Simulation summary

YAgV3O8 in P3m1 / DFT-r2SCAN / magnetic moment 0.23 μB per atom
K2Fe2O3 in I213 / PBE+U / magnetic moment 0.00 μB per atom
MnSe2O5 in C2/c / DFT-r2SCAN / magnetic moment 0.00 μB per atom
CsMnHfF7 in Cmcm / DFT-r2SCAN / magnetic moment 0.50 μB per atom
GdFe2Ge2 in I4/mmm / DFT-PBE / magnetic moment 1.63 μB per atom
RuCo2Cu in Imm2, -4.5% axial strain in the [010] direction / DFT-PBEsol / magnetic moment 0.66 μB per atom
InScMn2O6 in P-3m1, alternating spin-up and spin-down (0001) planes / DFT-r2SCAN / magnetic moment 0.00 μB per atom
Bi2FeAlO6 in R-3, (0001) in-plane biaxial strain of +1% / DFT-PBEsol / magnetic moment 0.50 μB per atom
Na2MnO2F in C2/m / PBE+U / magnetic moment 0.00 μB per atom
Eu2Sc2CAs2 in P-6m2 / DFT-PBEsol / magnetic moment 1.99 μB per atom
Mn2SeTe in P-6m2, -3.6% axial strain in the [0001] direction / DFT-PBEsol / magnetic moment 0.00 μB per atom
MoCo in Pm-3m / DFT (LDA) (remark: not the ground state) / magnetic moment 0.63 μB per atom